Ga₂MgRh₄Zn (space group P4/mmm, tetragonal), ordered, space group P4/mmm, 67% unlike pairs by PET-OMat-S (machine-learned potential) => mean atomic volume 14.1 Å³ per atom